First-principles data

The (010) surface of YO2 [C2/m] (9.3 Å film) was studied in HISS, where its E_vac − E_VBM equals 5.5 eV.